{"compound": "free-standing (111) slab of polar orthorhombic (Pca21) Hf0.5Zr0.5O2 with 5 cation layers", "system": "P ∥ c, alternating Hf/Zr planes, 5 H2O(ads)/45 Å² on each face", "method": "r²SCAN+rVV10", "remark": "not checked against measurements; includes the effect of the field from its faces' net charge", "surface excess stress per side of the slab, parallel to the 7.14 Å cell axis (negative if compressive) [N/m]": -1.21, "excess in-plane normal force per unit width per face perpendicular to the 7.14 Å cell edge (positive in tension) [N/m]": -0.15, "abs. excess shear stress (per face, along the 7.14 Å cell axis) [N/m]": 0.34}
{"compound": "reaction C2* → 2 C* on Si/Ti-terminated C54-TiSi2(131) (axes a < b < c)", "method": "rev-vdW-DF2", "remark": "not checked against measurements; the surface itself rearranges", "surface reaction energy ΔE, each adsorbate in its own cell [eV]": 0.70}
{"compound": "exchange reaction C7H6O3 + [SiO(OH)3]⁻ ⇌ H2O + [Si(C7H4O3)(OH)3]⁻ in aq. solution", "system": "ligand, in any protonation state: salicylate", "method": "PBE0-D3(BJ)/SMD//B3LYP-D4 with no outer waters", "remark": "not checked against measurements, and ωB97M-V/SMD's mean absolute error on binding constants is 8.1 log units", "log K at 25 °C": 4.5}
{"compound": "wurtzite AlN with Sr on 12.5% of the cation sites and Ge on 12.5% of the cation sites", "system": "stress-free, one quasi-random Al36Sr6Ge6N48 cell", "method": "r²SCAN+rVV10", "average Z*_Born(N) for directions perpendicular to c [e]": -2.62, "mean Z*_∥(N), parallel to c [e]": -2.70}
{"compound": "LuAuSi", "space_group": "P-6m2", "system": "r2SCAN structure", "method": "PBEsol", "areal ballistic conductance for transport normal to the (0001) plane [×10¹⁵ S/m²]": 0.117, "areal ballistic conductance for transport normal to the (10-10) plane [×10¹⁵ S/m²]": 0.134, "areal ballistic conductance for transport normal to the (11-20) plane [×10¹⁵ S/m²]": 0.134, "areal ballistic conductance for transport normal to the (10-11) plane [×10¹⁵ S/m²]": 0.137}
{"compound": "monoclinic TaS3", "space_group": "P21/m", "system": "r2SCAN cell and atomic positions, with c > a > b", "method": "PBEsol", "remark": "without dispersion, so weakly bound layers or chains may lie too far apart", "resistivity scaling figure of merit ρλ (constant-λ approximation, from orientation-averaged σ) [×10⁻¹⁶ Ω m²]": 66.5}
{"compound": "reaction TiBr4* + SiI3* → TiBr3* + SiBrI3* on Si-terminated TiSi(210) (axes b < c < a)", "method": "rev-vdW-DF2", "remark": "this method puts whole depositions too far uphill; an adsorbate has partly split", "surface reaction energy ΔE, each adsorbate in its own cell [eV]": 0.44}
{"compound": "V replacing W in isolated single-layer 2H-WS2", "method": "rev-vdW-DF2", "remark": "not checked against measurements", "E_f (q = 0) relative to bcc V and bcc W [eV]": 0.07}
{"compound": "Si2N2O", "space_group": "Cmc21", "system": "vacancy of Si, charge +1, spin 1/2, about C1 symmetry, nucleus: N with 3 Si at 1.72 to 1.74 Å, 2.48 Å from the atom with the most spin", "method": "HSE06", "remark": "the state is in doubt", "¹⁴N isotropic hyperfine coupling constant [MHz]": 11.3, "axial part b of the ¹⁴N hyperfine interaction (A∥ = a_iso + 2b) [MHz]": 10.3, "e²Qq/h (¹⁴N) [MHz]": -1.16, "quadrupole asymmetry parameter": 0.02, "atomic spin population (Voronoi partitioning) [electrons]": 0.182, "local s-channel spin population (PAW-sphere projection) [electrons]": 0.007}
{"compound": "isolated neutral K–W atom pair", "system": "lowest electronic state found, head-on collision, vs. center-of-mass energy", "method": "scalar-relativistic MP2", "remark": "not checked against measurements; lacks spin-orbit coupling, which matters here; less sure, as one determinant describes the pair poorly", "r_min at 1 eV [Å]": 2.257}
{"compound": "bare Cu(111)", "system": "(cyclopentadienyl)tris(dimethylamido)hafnium adsorbed on a full inhibitor layer of aniline (bound by aniline → C6H6N* + ½ H2; 5.4 per nm²), less one molecule per cell,, 1.48 nm² cell", "method": "r²SCAN+rVV10", "remark": "not checked against measurements", "molecular adsorption energy (negative if bound) [eV]": -0.61}
{"compound": "gaseous Cu(C9H15N2)2 (C9H15N2 has SMILES CCN=C(C)C=C1CCC[N-]1)", "system": "from the crystal with space group C2/c, 2 formula units per primitive cell", "method": "r²SCAN on an unrelaxed geometry taken from a crystal", "energy of the S = 3/2 state relative to the S = 1/2 state [kJ/mol]": 254}
{"compound": "bond scission step c-[CH(SiH3)CHCHCHCH]* → c-[CH(SiH2)CHCHCHCH]* + H* on the Sc/Si termination of ScSi(010) (lattice constants c < a < b)", "method": "rev-vdW-DF2", "remark": "the program warned about an electronic state", "breaking Si-H bond distance at the TS [Å]": 2.65, "transition-state imaginary-mode wavenumber with immobile slab atoms, sign dropped [cm^-1]": 427, "total net Bader charge of the adsorbed species in the TS geometry [e]": -1.33, "ZPVE correction to the forward barrier height [eV]": -0.07}
{"compound": "c-In2O3", "system": "tungsten-for-indium substitution (W_In), In site with C2 symmetry, charge state +3, free-carrier scattering neglected", "method": "HSE06 (partly with r²SCAN force constants) + T-matrix and Boltzmann transport", "remark": "the same calculation in r2SCAN missed its lab check on dopants that give free carriers; the defect's scattering is probably a little low", "number density of defects degrading the 300 K lattice thermal conductivity by 10% [per cm³]": 3.3e+19, "number density of defects degrading the 300 K lattice thermal conductivity by 50% [per cm³]": 6.9e+20}
{"compound": "SiO2 on Si(001), model 3", "system": "Si dangling bond (backed by three Si, a centre of the Pb family) near the interface, 0.9 Å into the Si from interface 1, total charge 0, reaction: Si• + H2 → Si-H + H", "method": "r²SCAN+rVV10", "remark": "one path at one site in one model; the released atom ends up bonded, not free; the same calculation in HSE06 missed its lab check", "E_IS − E(DB⁰) − E(H2, gas) [eV]": -0.03, "E_TS relative to neutral DB + H2(g) [eV]": 1.10, "final-state energy on the reaction path, measured from the unreacted neutral dangling bond and isolated H2 [eV]": 0.45, "reaction energy referenced to isolated reactants, with the products fully separated [eV]": 1.20}
{"compound": "reaction Hf(cyclo[CCHCHCHCH])* → Hf* + cyclo[CCHCHCHCH]* on Si-terminated HfSi(210) (axes b < c < a)", "method": "harmonic transition-state theory on optB88-vdW//rev-vdW-DF2", "remark": "the same calculation in rev-vdW-DF2 missed its lab check on barriers", "log10(k_f/s⁻¹) at 200 °C": -14.1, "log10(k_f/s⁻¹) at 300 °C": -9.2, "log10(k_f/s⁻¹) at 400 °C": -5.8, "lg(k_rev/s⁻¹) at 300 °C, site-normalised, unit coverages": 1.1}
{"compound": "ZnGaInO4", "space_group": "P2/m", "system": "phosphorus-for-oxygen substitution (P_O), Ga and Zn ordered in rows, charge +2, spin 1/2, on the O site with 2 Ga and 2 Zn at a mean 2.03 Å, about C1 symmetry, nucleus: Zn with 3 O at 1.83 to 1.99 Å and 1 P at 2.30 Å, 2.3 Å from the atom with the most spin", "method": "HSE06", "remark": "this charge is never the stable one; the isotropic part lacks core polarization", "a_iso(⁶⁷Zn) [MHz]": 22.8, "b(⁶⁷Zn) (hyperfine convention A∥ = a + 2b) [MHz]": 12.2}
{"compound": "wurtzite AlN", "space_group": "P63mc", "system": "As on N's site, charge 0", "method": "r2SCAN", "remark": "such values missed their lab check, which had only other elements", "initial-state E_B(defective) − E_B(pristine) for Al 2p, averaged over 3 atoms 2.2 Å from the defect center [eV]": -0.23, "initial-state Al 2p core-level binding energy shift relative to the pristine crystal for an atom 2.3 Å from the defect center [eV]": -0.05, "initial-state Al 2p core-level binding energy shift relative to the pristine crystal for an atom 3.1 Å from the defect center [eV]": 0.34}
{"compound": "amorphous SiN:H containing 20 at.% hydrogen (modeled as Si44N62H26)", "system": "one Kr atom, in one cell's bottleneck window, ringed by 7 silicon and 7 nitrogen atoms, centered 1.71 Å from the nearest atom of the unperturbed matrix, closest approach 2.42 Å between krypton and hydrogen", "method": "r²SCAN on r²SCAN+rVV10 geometries", "remark": "not checked against measurements; the glass is a bond-switching model; bonds of the glass change", "gas permeation barrier, taken as the maximum insertion energy along the easiest path through the glass with respect to the free gas [eV]": 4.59, "activation energy for diffusion, from the most stable site to the top of the easiest path through the glass [eV]": 3.53}
{"compound": "4L-WSe2 with the stacking sequence AbA-CaC-AbA-BaB", "system": "site order: bottom to top, uppercase = anion", "method": "HSE06 on r²SCAN+rVV10 geometries", "remark": "not checked against measurements", "computed bandgap energy [eV]": 1.7}
{"compound": "a free-standing (001) film of 6 cation layers cut from polar orthorhombic (Pca21) HfO2", "system": "polar axis c, 1×2 cell, with 2 × (OH⁻ added on the positive face and H⁺ added on the negative face), doped with 1 La for Hf and 1 F for O per 52 Å² cell, dopants in the outermost cation layer at the polarization's negative face", "method": "one-shot HSE06 on r²SCAN+rVV10 orbitals and geometries", "remark": "not checked against measurements", "solution energy (taking up hexagonal La2O3 and HF and giving off monoclinic HfO2 and H2O) [eV per La]": -2.773}
{"compound": "RuO4 at the H-terminated 4H-SiC(0001) surface, one H atom per topmost Si", "system": "adsorbed without dissociation, 1.02/nm²", "method": "RPBE-D3//r²SCAN+rVV10", "remark": "not checked against measurements; at best metastable, as a reacted form is lower in r2SCAN+rVV10", "E_ads (negative for stable adsorption) [eV]": -0.33}
{"compound": "amorphous InGaZnO_x (In/Ga/Zn molar ratio 4/2/3)", "system": "Ga atom (bonded to 4 O; 3.08 Å from the defect) at interstitial H (charge +1; as a hydroxyl; nearest metals Zn at 2.3 Å, Zn at 2.4 Å, In at 2.7 Å, In at 2.8 Å and Ga at 2.9 Å)", "method": "LAK on r²SCAN geometries", "remark": "such values missed their lab check; a learned potential made the glass; the structure isn't a minimum in HSE06; includes a lasting rearrangement of the glass; the sign means little, as η is near 1", "C_Q(⁷¹Ga) [MHz]": -19.7}
{"compound": "intermediate in the aqueous cleavage of the Ge-H bond of Ge(SiH3)F2-H (a cluster model of SiGe) by F⁻", "system": "3 further explicit waters, etchant at 1 mol/L, associative path; at this point: adduct", "method": "B3LYP-D4/C-PCM", "distance between the central Ge and the leaving H [Å]": 1.531}